Crystal & Symmetry & expt. & Functional & Result \\
\hline
SnMnTeO₆ & #150 & - & r2SCAN+U shifted to the HSE06 gap & ordinary refractive index at 589 nm 2.02; refractive index nc at 589 nm 1.98 \\
C14H38N8NiO12 & P-1 & - & r2SCAN+rVV10 shifted to the HSE06 gap & index of refraction at 589 nm along a principal axis tilted 17° from a 1.53; RI at 589 nm (42° from the c axis) 1.71; RI at 589 nm (48° from the c axis) 1.78 \\
Ca2TaWO6 & P21/m & - & r2SCAN+U shifted to the HSE06 gap & RI at 589 nm (43° from the c axis) 2.53; index of refraction at 589 nm along a principal axis tilted 43° from a 2.92; refractive index along the b axis at 589 nm 2.74 \\
HgBa₂S₃ & #62 & - & r2SCAN+rVV10 shifted to the HSE06 gap & n (E ∥ a, λ = 589 nm) 2.56; refractive index along the b axis at 589 nm 2.64; refractive index nc at 589 nm 2.54 \\
monoclinic RbH2PO4 & P21/c & RbH2PO4 (I-42d): refractive index = 1.504 (single crystal, at 632.8 nm, in the basal plane) & r2SCAN shifted to the HSE06 gap & refractive index along the b axis at 589 nm 1.50; index of refraction at 589 nm approximately perpendicular to the bc-plane 1.52; RI at 589 nm (8° from the c axis) 1.53 \\
NbEu₂Li₃N₄ & #15 & - & r2SCAN shifted to the HSE06 gap & index of refraction at 589 nm along a principal axis tilted 8° from a 3.09; refractive index at 589 nm nearly normal to the ab plane 3.26; refractive index along the b axis at 589 nm 3.37 \\
KAuTe3 & C2/c & - & r2SCAN+rVV10 shifted to the HSE06 gap & index of refraction at 589 nm along a principal axis tilted 35° from a 3.34; refractive index along the b axis at 589 nm 3.89; RI at 589 nm (44° from the c axis) 5.17 \\
AmFr₂Te₃O₁₂ & #166 & - & r2SCAN shifted to the HSE06 gap & ordinary refractive index at 589 nm 1.90; refractive index nc at 589 nm 2.01 \\
Ge2TeSe & Pmc21 & - & r2SCAN+rVV10 shifted to the HSE06 gap & n (E ∥ a, λ = 589 nm) 4.41; refractive index along the b axis at 589 nm 4.48; refractive index nc at 589 nm 6.77 \\
BaCo(AsO4)2 & R-3 & - & r2SCAN+U shifted to the HSE06 gap & ordinary refractive index at 589 nm 2.26; refractive index nc at 589 nm 2.23 \\
Ni₃Tl₂S₄ & #69 & - & r2SCAN shifted to the HSE06 gap & n (E ∥ a, λ = 589 nm) 3.77; refractive index along the b axis at 589 nm 3.88; refractive index nc at 589 nm 4.07 \\
Ba₂O₂H₂IBr & #156 & - & r2SCAN shifted to the HSE06 gap + SOC & ordinary refractive index at 589 nm 1.79; refractive index nc at 589 nm 1.82 \\